Simulation summary

Calculations on the Os₄Ta₃Li(0001) surface (space group R3̄m) with r2SCAN meta-GGA yield a γ_surf of 3.02 J m-2.